First-principles data

## clean tungsten (110) surface, reaction MoCp2H2 → MoH(C5H5)2* + H* (MoCp2H2 = bis(cyclopentadienyl)dihydridomolybdenum) at a full inhibitor layer of (dimethylamino)trimethylsilane (bound by SiMe3(NMe2) → SiC5H14N* + ½ H2; 2.0 per nm²), 1.48 nm² cell, gas at 10 Pa
transition-state theory on optB88-vdW//r²SCAN+rVV10 results
remark: not checked against measurements; from a constrained structure, not a true saddle; the inhibitors move aside, over an unknown barrier; the top may be a constrained point on the way into the layer; with estimated vibrations
activation energy for reaction out of the adsorbed state from the Arrhenius equation at 250 °C: 1.05 eV
log10 k_fwd (k_fwd in s⁻¹, adsorbed reactant) at 250 °C: 1.9
common logarithm of the rate coefficient for the reverse process (per second) at 250 °C: 2.5
log10 of the reactive sticking probability at 250 °C: -8.6

## methylated amorphous SiO2 (a model of SiOCH), with 2.8 Si-CH3 and 1.4 OH per nm², reaction O-H* + SiPh(OMe)3 → O-SiPh(OMe)2* + MeOH (SiPh(OMe)3 = trimethoxy(phenyl)silane), 1.45 nm² cell, gas at 10 Pa
transition-state theory on HSE06-D3(BJ)//r²SCAN+rVV10 results
remark: r2SCAN+rVV10 missed its lab check on sticking probabilities; one patch of a glass that a learned potential made; the slab may have a lower form
activation energy for reaction out of the adsorbed state from the Arrhenius equation at 250 °C: 1.39 eV
log10 k_fwd (k_fwd in s⁻¹, adsorbed reactant) at 250 °C: -2.1
common logarithm of the rate coefficient for the reverse process (per second) at 250 °C: -2.1
log10 of the reactive sticking probability at 250 °C: -10.4

## amorphous WO₃ with an OH density of 4.1 nm⁻², as a model of native W oxide, reaction O-H* + Ru(tmm)(CO)3 → O-Ru(CO)3(tmm·H)* (Ru(tmm)(CO)3 = tricarbonyl(trimethylenemethane)ruthenium) at a full inhibitor layer of butylphosphonic acid (bound by BuPO3H2 + OH* → PC4H10O3* + H2O; 1.4 per nm²), 1.46 nm² cell, gas at 10 Pa
transition-state theory on rev-vdW-DF2//r²SCAN+rVV10 results
remark: not checked against measurements; one patch of a glass that a learned potential made; with estimated vibrations
activation energy for reaction out of the adsorbed state from the Arrhenius equation at 250 °C: 0.70 eV
log10 k_fwd (k_fwd in s⁻¹, adsorbed reactant) at 250 °C: 5.8
common logarithm of the rate coefficient for the reverse process (per second) at 250 °C: 5.6
log10 of the forward rate per site in s⁻¹ at 250 °C, ignoring the reverse reaction: -2.6

## clean copper (111) surface, reaction HfCp(NMe2)3 → C11H22HfN3* + H* (by C-H scission; HfCp(NMe2)3 = (cyclopentadienyl)tris(dimethylamido)hafnium) at a full inhibitor layer of diethyl sulfide (bound by Et2S → C4H9S* + ½ H2; 2.7 per nm²), 1.48 nm² cell, gas at 10 Pa
transition-state theory on optB88-vdW//r²SCAN+rVV10 results
remark: not checked against measurements; an unconfirmed saddle; with estimated vibrations
activation energy for reaction out of the adsorbed state from the Arrhenius equation at 250 °C: 1.27 eV
log10 k_fwd (k_fwd in s⁻¹, adsorbed reactant) at 250 °C: 0.5
log10 of the reactive sticking probability at 250 °C: -10.6

## clean ruthenium (0001) surface, reaction Ru(dmpd)2 → C14H21Ru* + H* (by C-H scission; Ru(dmpd)2 = bis(2,4-dimethylpentadienyl)ruthenium) at a full inhibitor layer of aniline (bound by aniline → C6H6N* + ½ H2; 1.9 per nm²), 1.57 nm² cell, gas at 10 Pa
transition-state theory on rev-vdW-DF2//r²SCAN+rVV10 results
remark: not checked against measurements; with estimated vibrations
activation energy for reaction out of the adsorbed state from the Arrhenius equation at 250 °C: 0.84 eV
log10 k_fwd (k_fwd in s⁻¹, adsorbed reactant) at 250 °C: 4.2
common logarithm of the rate coefficient for the reverse process (per second) at 250 °C: 4.6
log10 of the reactive sticking probability at 250 °C: -7.0

## clean molybdenum (110) surface, reaction MoO2(acac)2 → C10H13MoO6* + H* (by C-H scission; MoO2(acac)2 = bis(acetylacetonato)dioxomolybdenum) at a full inhibitor layer of bis(dimethylamino)dimethylsilane (bound by SiMe2(NMe2)2 → SiC6H17N2* + ½ H2; 2.0 per nm²), 1.54 nm² cell, gas at 10 Pa
transition-state theory on r²SCAN+rVV10 results
remark: not checked against measurements; the adsorbed precursor is ionized, so this holds only at about one per cell; the inhibitors move aside, over an unknown barrier; with estimated vibrations
activation energy for reaction out of the adsorbed state from the Arrhenius equation at 250 °C: 0.81 eV
log10(A / s⁻¹) for the reaction from the adsorbed state at 250 °C: 9.4
log10 k_fwd (k_fwd in s⁻¹, adsorbed reactant) at 250 °C: 1.6

## amorphous Si3N4 with 4.3 NH2 and 4.3 NH per nm², reaction N-H* + MoO2Cl2 → N-MoO2Cl* + HCl at a full inhibitor layer of hexafluoroacetylacetone (enol) (bound by Hhfac + NH2* → C5HO2F6* + NH3; 1.7 per nm²), 1.16 nm² cell, gas at 10 Pa
transition-state theory on r²SCAN+rVV10 results
remark: not checked against measurements; its edge-sharing tetrahedra may be unusually reactive; one patch of a glass that a learned potential made; the slab has a lower form; with estimated vibrations
activation energy for reaction out of the adsorbed state from the Arrhenius equation at 400 °C: 0.82 eV
log10(A / s⁻¹) for the reaction from the adsorbed state at 400 °C: 11.4
log10 k_fwd (k_fwd in s⁻¹, adsorbed reactant) at 400 °C: 5.2
common logarithm of the rate coefficient for the reverse process (per second) at 400 °C: 10.4
log10 of the reactive sticking probability at 400 °C: -8.7

## Si(100)-(2×1), with one H on each dimer atom, reaction Si-H* + SiHCl3 → Si-Cl* + SiH2Cl2, 1.18 nm² cell, gas at 10 Pa
transition-state theory on HSE06-D3(BJ)//r²SCAN+rVV10 results
remark: r2SCAN+rVV10 missed its lab check on sticking probabilities
activation energy for reaction out of the adsorbed state from the Arrhenius equation at 250 °C: 1.55 eV
log10 k_fwd (k_fwd in s⁻¹, adsorbed reactant) at 250 °C: -2.5
common logarithm of the rate coefficient for the reverse process (per second) at 250 °C: -2.1
log10 of the reactive sticking probability at 250 °C: -15.1